Computed values

compound, space group, system, theory, remark, result, measured
BaSr4U3O14, Cmce, -, HSE06, -, calculated Eg 4.1 eV, -
AuRuTe4(11-1) surface, P2/m, -, r2SCAN, -, surface energy σ 0.5 J/m2, -
NaCu7In8Te16, I-4, -, HSEsol, -, calculated Eg 1.1 eV, -
Ho2Th, R-3m, -, r²SCAN+rVV10, -, particle elongation (Gibbs–Wulff construction) 1; Wulff shape flatness 1.049; area fraction of the dominant facet family in the Wulff shape 31 %; weighted surface energy of the Wulff shape 1.28 J/m2; E_form (5 nm NP) 0.286 eV atom⁻¹; Wulff shape sphericity Ψ 0.94, -
HfTa2Se6, C2/m, (20-1) surface, r²SCAN+D4, -, work function 5.0 eV, -
GdNi4In(210) surface, F-43m, -, r2SCAN, -, surface energy σ 1.7 J/m2, -
silver niobate (AgNbO3), C2/m, -, r2SCAN, -, optical dielectric constant calculated with r2SCAN 4.99, -
SrMg2Bi2, P-3m1, -, r2SCAN, -, ρ_calc 5.73 g cm⁻³; decomposition energy (negative if stable) -107 meV atom⁻¹; E_coh 2.72 eV atom⁻¹, -
LaNi2In2, C2/m, -, r²SCAN+rVV10, -, bulk modulus K 88 GPa, -
ScInTe2, R-3m, -, r²SCANh, -, magnetization M 0.0 Bohr magnetons per atom, -
PtAg2S(310) surface, Cmcm, -, RPBE, perhaps lowered by a distortion, surface energy σ 0.3 J/m2, -
barytocalcite barium calcium carbonate, -, -, r2SCAN, -, G 30 GPa; Young's modulus 77 GPa, -
LiSc3Te4, I4/mmm, -, r2SCAN, -, atomic volume 25 Å³ per atom, -
InTeS, P2_1/c, -, r²SCAN+rVV10, -, G 9 GPa; Young's modulus 23 GPa, -
CdAlSbSe, R3m, -, r2SCAN, -, ρ_calc 4.88 g cm⁻³; decomposition energy (negative if stable) -26 meV atom⁻¹; E_coh 2.98 eV atom⁻¹, -
MgCl6, P-1, (01-1) surface, r²SCAN+rVV10, -, surface energy σ 0.2 J/m2, -
Ca4Sb2Te, Fd-3m, -, r²SCAN+rVV10, -, atomic volume 40 Å³ per atom, -
Bi3CoNb12O36(100) surface, P1, -, r2SCAN, -, surface energy σ 0.7 J/m2, -
Li2ZrN2, P-3m1, -, r²SCAN+rVV10, -, ρ_calc 4.40 g cm⁻³; decomposition energy (negative if stable) -116 meV atom⁻¹; E_coh 5.12 eV atom⁻¹, -
Ti2Nb3Mo4(11-21) surface, P-3m1, -, r2SCAN, -, work function 4.0 eV, -
LaNiIn(11-21) surface, P-62m, spin polarization neglected, r2SCAN, -, surface energy σ 1.0 J/m2, -
hexagonal tungsten carbide, P-6m2, -, r2SCAN, -, particle elongation (Gibbs–Wulff construction) 1.2; Wulff shape flatness 1; area fraction of the dominant facet family in the Wulff shape 32 %; weighted surface energy of the Wulff shape 4.027 J/m2; E_form (5 nm NP) 0.151 eV atom⁻¹; Wulff shape sphericity Ψ 0.96, mean surface energy = 2.8 J/m²
HfZr27Te26, Amm2, -, r2SCAN, -, ρ_calc 7.54 g cm⁻³; decomposition energy (negative if stable) 60 meV atom⁻¹; E_coh 5.00 eV atom⁻¹; Fermi-level density of states 0.14 per eV per atom, -
DyNiGa2(112) surface, Cmcm, spin polarization neglected, r2SCAN, -, surface energy σ 1.4 J/m2, -
Ba5Ag2Au2(310) surface, Cmce, -, r2SCAN, -, work function 2.4 eV, -
MgTaN2, I4_1/amd, "v_{Mg} (q = 0), under magnesium-rich conditions", r2SCAN, -, energy of formation 1.6 eV, -
TiNbB2, Amm2, (001) surface, RPBE, "on the Nb side of (001), with the saddle 0.10 eV below the gas", dissociative adsorption barrier of gas-phase NH3 (RPBE) 0.00 eV, -
B1 hafnium nitride, -, -, r2SCAN, -, particle elongation (Gibbs–Wulff construction) 1; Wulff shape flatness 1; area fraction of the dominant facet family in the Wulff shape 71 %; weighted surface energy of the Wulff shape 1.793 J/m2; E_form (5 nm NP) -1.736 eV atom⁻¹; Wulff shape sphericity Ψ 0.87, -
Sc2AlB6(0001) surface, P6/mmm, -, r2SCAN, -, work function 4.6 eV, -
lithium thioindate (LiInS2), P3m1, -, r2SCAN, -, hydrogenic acceptor binding energy 124.6 meV; acceptor Bohr radius 4.4 Å; ionisation energy of a hydrogen-like donor 78.2 meV; effective donor Bohr radius aD 7.1 Å; total (electronic + ionic) dielectric constant ε0 for screening of a point charge 13.5, -
AgTe2, C2/m, -, r²SCAN+rVV10, -, magnetization M 0.0 Bohr magnetons per atom, -
BiSbS3, Pnma, -, HSE06+D3, -, heat of formation -0.4 eV atom⁻¹, -